We ran PBEsol on Co at the Al position in AgCdAlTe3 (Cm, No. 8) (1 out of 6) (remark: doubtful: the moment doesn't fit the electron count, so bands are partly filled on this k-mesh) and found that its total spin magnetic moment of the cell is 2.661 μ_B and its maximum local spin moment is 1.915 μ_B.

We ran rVV10 on C substituting for Se (3-fold site) in rhombohedral Bi2Se3 (R-3m) (4.76% C) (remark: doubtful) and found that its total spin magnetic moment of the cell is 0.477 μ_B and its maximum local spin moment is 0.484 μ_B.

We ran r2SCAN on Rh at the Zn position (site 2 of 3) in 6H-ZnS (P6_3mc, No. 186) (1 out of 18) and found that its total spin magnetic moment of the cell is 3 μ_B and its maximum local spin moment is 1.802 μ_B.

When Ni substituting for Ga in wolframite-type GaTaO4 (P2/c) (12.5% Ni) is calculated with SCAN+rVV10, the total spin magnetic moment of the cell is 1 μ_B and the maximum local spin moment is 1.043 μ_B.

When neutral antisite Ag on the Sr sublattice in Sr2AgAuO4 (C2/m, No. 12) (supercell size: 24 atoms) is calculated with r2SCAN+D3(BJ) (remark: doubtful), the total spin magnetic moment of the cell is 1 μ_B.

We ran LDA on a neutral Ta-site vacancy in TaIrO4 (C2/m, No. 12) (supercell size: 48 atoms) (remark: doubtful: the moment doesn't fit the electron count, so bands are partly filled on this k-mesh) and found that its total spin magnetic moment of the cell is 2.273 μ_B and its maximum local spin moment is 0.790 μ_B.

When neutral antisite Mo on the Co sublattice in Mo2CoNi (I4/mmm, No. 139) (supercell size: 32 atoms) is calculated with PBEsol (remark: doubtful), the total spin magnetic moment of the cell is 2.898 μ_B.

When a neutral Ni-site vacancy (next to 6 Ag and 6 Ni) in Ni7Ag2 (P-31m, No. 162) (supercell size: 27 atoms) is calculated with BEEF-vdW (remark: doubtful), the total spin magnetic moment of the cell is 11.25 μ_B.

We ran mBEEF on Ag at the Hg position in Cu2HgO4 (I4_1/a, No. 88) (1 out of 4) and found that its total spin magnetic moment of the cell is 1 μ_B and its maximum local spin moment is 0.372 μ_B.

When B at the Si position in langasite-type Sr3Fe3Si2NbO14 (1 out of 6) is calculated with r2SCAN (remark: not the ground state), the total spin magnetic moment of the cell is 44 μ_B and the maximum local spin moment is 3.865 μ_B.

We ran PBEsol on a neutral I-site vacancy (3-fold site) in RbNa2AcI6 (R3, No. 146) (supercell size: 30 atoms) and found that its total spin magnetic moment of the cell is 1 μ_B and its maximum local spin moment is 0.110 μ_B.

We ran PBEsol on Cd at the Li position in layered LiRhO2 (1 out of 13) (remark: doubtful: the moment doesn't fit the electron count, so bands are partly filled on this k-mesh) and found that its total spin magnetic moment of the cell is 0.792 μ_B and its maximum local spin moment is 0.056 μ_B.

We ran r2SCAN on Fe at the Ag position in AgAlS2 (P3m1, No. 156) (1 out of 9) and found that its total spin magnetic moment of the cell is 3 μ_B and its maximum local spin moment is 2.778 μ_B.

We ran PBEsol on Pt at the Ag position in monoclinic Ag2CO3 (1 out of 12) and found that its total spin magnetic moment of the cell is 0.998 μ_B and its maximum local spin moment is 0.289 μ_B.

We ran r2SCAN on In at the Mn position in ScMnF5 (C2/c, No. 15) (1 out of 4) and found that its total spin magnetic moment of the cell is 16 μ_B and its maximum local spin moment is 4.364 μ_B.

When a neutral Mg-site vacancy in MgCd2HgTe4 (P3m1, No. 156) (supercell size: 32 atoms) is calculated with r2SCAN+D3(BJ) (remark: doubtful), the total spin magnetic moment of the cell is 0.459 μ_B and the maximum local spin moment is 0.063 μ_B.

We ran PBEsol on Mo substituting for Sc (site 1 of 2) in Sc2S3 (Fddd) (1 in 16) and found that its total spin magnetic moment of the cell is 3 μ_B and its maximum local spin moment is 1.710 μ_B.

When As at the O position (site 6 of 8) in LaTiNO2 (P1, No. 1) (doped with 12.5% arsenic) is calculated with PBEsol (remark: doubtful), the total spin magnetic moment of the cell is 0.117 μ_B and the maximum local spin moment is 0.042 μ_B.

We ran PBEsol on neutral antisite Pb on the S sublattice (site 1 of 3) in Pb8S7Se (Cmmm, No. 65) (supercell size: 32 atoms) (remark: doubtful) and found that its total spin magnetic moment of the cell is 0.136 μ_B and its maximum local spin moment is 0.027 μ_B.

When Si at the O position (4-fold site) in perovskite YTiO3 (1 out of 24) is calculated with r2SCAN+D3(BJ), the total spin magnetic moment of the cell is 6 μ_B and the maximum local spin moment is 0.631 μ_B.

We ran HSE12 on Se at the Ga position in zincblende GaP (doped with 12.5% selenium) (remark: doubtful) and found that its total spin magnetic moment of the cell is 0.250 μ_B and its maximum local spin moment is 0.023 μ_B.

When a neutral Sc-site vacancy (site 1 of 3) in Y2Sc3InN6 (Pm, No. 6) (supercell size: 24 atoms) is calculated with LDA, the total spin magnetic moment of the cell is 1.02 μ_B and the maximum local spin moment is 0.258 μ_B.

When Au at the Si position in MgSiO3 ilmenite (doped with 12.5% gold) is calculated with PBEsol, the total spin magnetic moment of the cell is 1 μ_B and the maximum local spin moment is 0.354 μ_B.

We ran r2SCAN+rVV10 on a neutral Se-site vacancy in Y2MnSe4 (Fd-3m, No. 227) (supercell size: 28 atoms) (remark: doubtful: the moment doesn't fit the electron count, so bands are partly filled on this k-mesh) and found that its total spin magnetic moment of the cell is 18.11 μ_B and its maximum local spin moment is 4.459 μ_B.

When Hf substituting for Lu in FrLuS2 (P63/mmc) (1 in 8) is calculated with r2SCAN (remark: doubtful), the total spin magnetic moment of the cell is 0.333 μ_B and the maximum local spin moment is 0.111 μ_B.

When a neutral Cl-site vacancy (site 1 of 2) in Cs2NiCl5 (I4mm, No. 107) (supercell size: 32 atoms) is calculated with r2SCAN (remark: doubtful), the total spin magnetic moment of the cell is 3 μ_B.

When a neutral Co-site vacancy (14-fold site) in Ru2Co2PtAl5 (P4mm, No. 99) (supercell size: 40 atoms) is calculated with r2SCAN (remark: doubtful), the total spin magnetic moment of the cell is 2.922 μ_B and the maximum local spin moment is 0.819 μ_B.

When P at the Te position in Ag2ZnSnS3Te (P1, No. 1) (1 out of 4) is calculated with r2SCAN0, the total spin magnetic moment of the cell is 1 μ_B and the maximum local spin moment is 0.405 μ_B.

When Ti at the Sc position in Sc2CdSe4 (I4_1/amd, No. 141) (1 out of 8) is calculated with PBEsol (remark: doubtful: the moment doesn't fit the electron count, so bands are partly filled on this k-mesh), the total spin magnetic moment of the cell is 0.889 μ_B and the maximum local spin moment is 0.616 μ_B.

We ran HSE06 on neutral Cu in an interstitial position in Rb2CdCl2Br2 (I4/mmm, No. 139) (supercell size: 35 atoms) (remark: doubtful) and found that its total spin magnetic moment of the cell is 1 μ_B.

When Br at the O position (site 1 of 3) in Ag2BiO3 (Pnn2, No. 34) (1 out of 12) is calculated with r2SCAN, the total spin magnetic moment of the cell is 1 μ_B and the maximum local spin moment is 0.169 μ_B.

When a neutral Fe-on-Al antisite in Li2FeAlO4 (Pmn21) (32-atom cell) is calculated with WC, the total spin magnetic moment of the cell is 25 μ_B and the maximum local spin moment is 3.578 μ_B.